Ga-Zn-O in the amorphous phase (Ga:Zn at. ratio 5:1), O atom (bonded to 2 Ga; 2.38 Å from the defect) at interstitial H (charge -1; as a hydroxyl; nearest metals Zn at 2.5 Å, Ga at 2.5 Å, Zn at 2.6 Å, Ga at 2.8 Å and Ga at 3.0 Å) / r²SCAN (remark: not checked against measurements; a learned potential made the glass; metals trap two of the electrons; without the cell's charged background, about 0.2 eV higher per unit of positive charge; with the core hole its sign may differ) / initial-state O 1s binding-energy shift (relative to its element's mean in the defect-free film): -1.02 eV / initial-state O 1s binding-energy shift (relative to the same atom without the defect): 0.06 eV
In-Zn-O in the amorphous phase (In:Zn at. ratio 1:2), O atom (neighbours Zn at 1.95 Å (which has 4 O), Zn at 2.04 Å (4 O), In at 2.13 Å (5 O), In at 2.39 Å (3 O); 3.52 Å from the defect) at an O vacancy holding one H (charge -1; as H on metal; the missing O was bonded to 2 In and 2 Zn; nearest metals Zn at 1.9 Å, In at 2.1 Å, Zn at 2.4 Å, In at 2.5 Å and Zn at 2.9 Å) / r²SCAN (remark: not checked against measurements; a learned potential made the glass; it may ionize in a larger cell; metals trap two of the electrons, and in HSE06 such forms are almost never as stable as charge +1; includes a lasting rearrangement of the glass; without the cell's charged background, about 0.2 eV higher per unit of positive charge; with the core hole its sign may differ) / initial-state O 1s binding-energy shift (relative to its element's mean in the defect-free film): -0.04 eV / initial-state O 1s binding-energy shift (relative to the same atom without the defect): -0.47 eV
In-Ga-O in the amorphous phase (In:Ga at. ratio 2:1), O atom (bonded to 4 In; 3.44 Å from the defect) at an O vacancy holding one H (charge +1; as H on metal; the missing O was bonded to 1 In and 2 Ga; nearest metals Ga at 1.9 Å, Ga at 2.5 Å, In at 2.6 Å, In at 2.9 Å and Ga at 3.6 Å) / r²SCAN (remark: not checked against measurements; a learned potential made the glass; without the cell's charged background, about 0.2 eV higher per unit of positive charge; with the core hole its sign may differ) / initial-state O 1s binding-energy shift (relative to its element's mean in the defect-free film): 0.22 eV / initial-state O 1s binding-energy shift (relative to the same atom without the defect): -0.15 eV
amorphous In-Ga-Zn-O (In:Ga:Zn = 2:3:1), O atom (bonded to 1 In and 2 Ga; 3.69 Å from the defect) at interstitial H (charge +1; as a hydroxyl; nearest metals Ga at 2.4 Å, Ga at 2.7 Å, Ga at 2.7 Å, Ga at 3.4 Å and In at 3.5 Å) / r²SCAN (remark: not checked against measurements; a learned potential made the glass; without the cell's charged background, about 0.2 eV higher per unit of positive charge; with the core hole its sign may differ) / initial-state O 1s binding-energy shift (relative to its element's mean in the defect-free film): -0.05 eV / initial-state O 1s binding-energy shift (relative to the same atom without the defect): 0.21 eV